Calculated properties

Ba3GeIn (No. 69) was studied in r2SCAN, where its net magnetization equals 0.015 T and its spin polarization at the Fermi level equals 11 %.
Within r²SCAN+rVV10, Br6NaRbTa (No. 163) is found to have a net magnetization of 0.037 T.
Within r2SCAN, FeLa2 (No. 12) is found to have a net magnetization of 0.24 T and a spin polarization at the Fermi level of 10 %.
BCCoHf (No. 129) was studied in r2SCAN, where its net magnetization equals 0.029 T and its spin polarization at the Fermi level equals -25 %.
Pd3ScY6 (No. 36) was studied in r2SCAN, where its net magnetization equals 0.014 T and its spin polarization at the Fermi level equals 7 %.
Within r2SCAN, La15In4Ga (P4/mmm) is found to have a net magnetization of 0.066 T and a spin polarization at the Fermi level of 13 %.
IrNi3Zn (No. 14) was studied in r2SCAN, where its net magnetization equals 0.38 T and its spin polarization at the Fermi level equals -30 %.
Within r2SCAN, Mn2Pd5Au5 (C2/m) is found to have a net magnetization of 0.57 T and a spin polarization at the Fermi level of -3 %.
Within r2SCAN, La2MnS6V (No. 14) is found to have a net magnetization of 0.33 T and a spin polarization at the Fermi level of 100 %.
Within r²SCAN+U, Ca2Mn3O9Y (No. 62) is found to have a net magnetization of 0.73 T and a spin polarization at the Fermi level of 100 %.
Within r2SCAN, Na4MnIn3Se8 (R-3m) is found to have a net magnetization of 0.12 T and a spin polarization at the Fermi level of 100 %.
Within r2SCAN, AsMgRh (No. 129) is found to have a net magnetization of 0.049 T and a spin polarization at the Fermi level of 9 %.
NNi2RuZn (No. 123) was studied in r2SCAN, where its net magnetization equals 0.056 T and its spin polarization at the Fermi level equals -3 %.
Br6Li2NaTi (No. 1) was studied in r²SCAN+U+rVV10, where its net magnetization equals 0.047 T.
F7TiU (No. 4) was studied in r²SCAN+U, where its net magnetization equals 0.25 T.
Within r2SCAN, Fe2Rh (Cmmm) is found to have a net magnetization of 2.12 T and a spin polarization at the Fermi level of -20 %.